{"formula": "Ge2Si3C5", "sg": "P1", "case": "In substituting for Ge (next to 1 C), 1 in 8", "xc": "PBEsol", "electronic density of states near the Fermi level (within about 0.4 eV) [states/eV per atom]": 0.115}
{"formula": "MgZr2", "sg": "C2/m", "case": "Hf substituting for Zr, 1 in 24", "xc": "r2SCAN", "electronic density of states near the Fermi level (within about 0.4 eV) [states/eV per atom]": 0.737}
{"formula": "tin germanide (SnGe3)", "sg": "R-3m", "case": "Al at the Ge position (Al_Ge) (site 3 of 3), 4.17% Al-doped", "xc": "r2SCAN", "electronic density of states near the Fermi level (within about 0.4 eV) [states/eV per atom]": 0.119}
{"formula": "gamma′-Pt3Al", "case": "Si at the Pt position (Si_Pt), 4.17% Si-doped", "xc": "PBEsol", "electronic density of states near the Fermi level (within about 0.4 eV) [states/eV per atom]": 0.403}
{"formula": "Ag3Pd3Sn2 intermetallic", "sg": "Pmm2", "xc": "GAM", "electronic density of states near the Fermi level (within about 0.4 eV) [states/eV per atom]": 0.383}
{"formula": "Pd9GaSn2 intermetallic", "sg": "I4mm", "xc": "N12", "electronic density of states near the Fermi level (within about 0.4 eV) [states/eV per atom]": 0.398}
{"formula": "TaMo3 intermetallic", "sg": "P4/nmm", "case": "Ti at the Ta position (Ti_Ta), 1 out of 8", "xc": "BEEF-vdW", "electronic density of states near the Fermi level (within about 0.4 eV) [states/eV per atom]": 0.496}
{"formula": "strontium niobium oxide (Sr2NbO4)", "sg": "I4/mmm", "case": "neutral vacant O site (Va_O) (next to 1 Nb), periodic cell with 35 atoms", "xc": "r2SCAN", "electronic density of states near the Fermi level (within about 0.4 eV) [states/eV per atom]": 0.302}